First-principles data

With PBE, we obtain for rhombohedral TiTaVB6 [R3m, no. 160] a shear modulus of 238.4 GPa and a Young's modulus of 557 GPa.